Computed values

Calculations on TiPtS2Te2 (P2/m, no. 10) with rev-vdW-DF2 yield a mean distance from the Ti site to its 4 nearest neighbours of 2.442 Å. With r²SCAN, we obtain for Mg8TiSi3O16 (Pm, no. 6) a mean distance from the Ti site to its 4 nearest neighbours of 1.809 Å.